First-principles data

PBEsol predicts that InNbO4 (I41/a) has a heat of formation of -2.2 eV atom⁻¹.